According to PW91, NaLi2F3 in Immm has an effective mass of electrons of 0.72 mₑ.
At the GGA-PBEsol level, RuO2 in P4_2/mnm (6 GPa) (remark: without LO-TO splitting) shows a maximum zone-center phonon frequency (no LO-TO splitting) of 747 1/cm. In experiments on RuO2 (rutile, P42/mnm) at ambient pressure, the highest zone-centre phonon is 716 cm⁻¹ (single crystal, B2g, highest of Raman-active modes only, Raman scattering).
According to optB88-vdW, Sr2HfSnO6 in Fm-3m has a hole conductivity effective mass (directional harmonic mean) of 1.226 mₑ.
At the GW (G0W0 from LDA) level, GeTiO3 in Pm-3m (remark: doubtful: the step to a band edge, which was taken from another method's bands, may not hold here) shows a theoretical smallest direct gap of 3.370 eV.
According to rSCAN, ordered AlP0.5Sb0.5 in F-43m (remark: doubtful: it includes the strain energy of another functional's geometry) has a relative energy E_rel (reference: P-4m2 ordering) of 16.16 meV/atom.
At the r²SCAN level, Ba10InAl10Bi in Pmm2 (+2.4% biaxial strain in the (001) plane, other dimensions held) shows a ⟨dNN⟩ of 3.202 Å, a min. Bi–1NN distance of 3.567 Å and a longest Bi bond length in the first coordination shell of 3.804 Å.
At the SevenNet-l3i5 (machine-learned potential) level, V3CrO8 in Immm shows an average volume per atom of 10.4 A^3/atom.
At the PBE+D3(BJ) level, ordered W0.5Mo0.5S2 in P2/m shows a formation enthalpy of -0.71 eV per atom.